First-principles data

V6WMo (Amm2), Mn substituting for Mo, 1 in 4
functional: r2SCAN+rVV10
remark: doubtful: it includes the strain energy of another functional's geometry
substitution energy: 0.11 eV

Na5BrI4 (I4/mmm), S substituting for I (S_I) (site 2 of 2), 1 of 12 replaced
functional: SevenNet-0 (machine-learned potential)
substitution energy: 1.89 eV

ilmenite-type ZnTiO3, Ir substituting for Ti (Ir_Ti), 1 of 8 replaced
functional: PET-OMat-S (machine-learned potential)
substitution energy: 7.84 eV

Cu2ZnGeTe4 (I-42m), Pt substituting for Cu (Pt_Cu), 1 of 10 replaced
functional: MACE-MPA-0 (machine-learned potential)
substitution energy: 0.25 eV

zinc molybdenum oxide (ZnMoO4) (P2/c), Rh substituting for Mo (Rh_Mo), 1 of 4 replaced
functional: HSE06 hybrid DFT
remark: doubtful: two programs disagree under PBEsol
substitution energy: 7.37 eV

Au-Sn compound Au5Sn (R32), Na substituting for Sn (Na_Sn), 1 of 4 replaced
functional: TM
remark: doubtful
substitution energy: 0.26 eV

Mg-La-Ag compound Mg3La4Ag (P4/mmm), Hg substituting for Ag (Hg_Ag), 1 of 4 replaced
functional: PET-MAD-S 1.6 (machine-learned potential)
substitution energy: -0.68 eV

AgAl7 (Fm-3m), Cd substituting for Ag, 1 in 4
functional: PET-OMat-S (machine-learned potential)
substitution energy: 0.59 eV

InAsS (P21/m), Si substituting for In, 1 in 8
functional: DFT-LDA
substitution energy: 0.99 eV

Cr-Pt-Pd compound CrPtPd6 (P4/mmm), Au substituting for Pt (Au_Pt), 1 of 4 replaced
functional: HSE06 hybrid DFT
substitution energy: -0.19 eV

MgRu2Ge2 (P4/mbm), Au substituting for Ru, 1 in 12
functional: r2SCAN meta-GGA
substitution energy: 1.44 eV

InGa3Al2N6 (Pmm2), C substituting for N (site 2 of 4), 1 in 12
functional: r2SCAN+rVV10
remark: doubtful: it includes the strain energy of another functional's geometry
substitution energy: 4.07 eV

AlB2-type MgB2 (P6/mmm), Ti substituting for Mg, 1 in 8
functional: LAK
remark: doubtful: it includes the strain energy of another functional's geometry
substitution energy: -2.25 eV

Co-Ni compound Co3Ni5 (Cmmm), Au substituting for Ni (Au_Ni) (site 3 of 3), 1 of 20 replaced
functional: MACE-MPA-0 (machine-learned potential)
substitution energy: 0.89 eV

La-Rh-Pd-Sn compound La2Rh3PdSn2 (P3m1), Al substituting for Sn (Al_Sn) (next to 3 Pd and 3 Rh), 1 of 8 replaced
functional: LAK
remark: doubtful: it includes the strain energy of another functional's geometry
substitution energy: -0.18 eV

gallium aluminum phosphide (GaAl5P6) (P-4m2), Zn substituting for Al (Zn_Al) (site 3 of 3), 1 of 20 replaced
functional: GGA-PBEsol
substitution energy: 1.49 eV

CoPtPdCu (P4mm), Ni substituting for Co, 1 in 8
functional: SOGGA11
remark: doubtful: it includes the strain energy of another functional's geometry
substitution energy: 0.06 eV

δ-WC, In substituting for W (In_W), 1 of 18 replaced
functional: r2SCAN meta-GGA
substitution energy: 5.77 eV

cobalt iron silicide (Co2FeSi) (Fm-3m), Pd substituting for Fe (Pd_Fe), 1 of 8 replaced
functional: WC
remark: doubtful: it includes the strain energy of another functional's geometry
substitution energy: 0.38 eV

HfSnS3Se (P-1), Br substituting for Se (Br_Se), 1 of 4 replaced
functional: rVV10
substitution energy: -0.35 eV

SiS2 (P21/c), In substituting for Si (In_Si), 1 of 12 replaced
functional: DFT-LDA
remark: doubtful: it includes the strain energy of another functional's geometry
substitution energy: 2.01 eV

Sr2Rh4NiSb3 (C222), Pt substituting for Rh (site 2 of 3), 1 in 12
functional: r2SCAN meta-GGA
substitution energy: 0.13 eV

cinnabar CdTe (P3121), Se substituting for Te (Se_Te), 1 of 12 replaced
functional: GGA-PBEsol
substitution energy: -0.29 eV

hafnium niobium cobalt silicide (HfNbCoSi2) (C2/m), Ge substituting for Si (Ge_Si) (next to 3 Co, 4 Hf, 1 Nb and 1 Si), 1 of 12 replaced
functional: PET-MAD-S 1.6 (machine-learned potential)
substitution energy: 0.68 eV

cubic WSnO4, Al substituting for Sn (Al_Sn), 1 of 4 replaced
functional: GGA-PBEsol
substitution energy: -0.50 eV

Ga4TeSe3 (Pmn21), Bi substituting for Te (Bi_Te), 1 of 4 replaced
functional: r2SCAN+D3(BJ)
remark: doubtful
substitution energy: 1.55 eV

Ba2Zn2O2SeTe (P3m1), I substituting for Se, 1 in 4
functional: PET-OMat-S (machine-learned potential)
substitution energy: 1.11 eV

Sn5Ge7 (P3m1), Ga substituting for Ge (site 1 of 7), 1 in 21
functional: r2SCAN meta-GGA
remark: doubtful
substitution energy: -0.04 eV

CoNi2Al4 (R-3m), Cu substituting for Ni, 1 in 8
functional: HSE06 hybrid DFT
substitution energy: 1.18 eV

YSiO (R-3m), Sb substituting for Si, 1 in 14
functional: HSE06 hybrid DFT
remark: doubtful: it includes the strain energy of another functional's geometry
substitution energy: 1.25 eV

TiIrCoSi (F-43m), Ge substituting for Si, 1 in 8
functional: MACE-MPA-0+D3(BJ) (machine-learned potential)
remark: not the ground state
substitution energy: 0.68 eV

barium tungsten oxide (Ba3W2O9) (R-3c), Sc substituting for Ba (Sc_Ba), 1 of 6 replaced
functional: WC
remark: doubtful: it includes the strain energy of another functional's geometry
substitution energy: 2.70 eV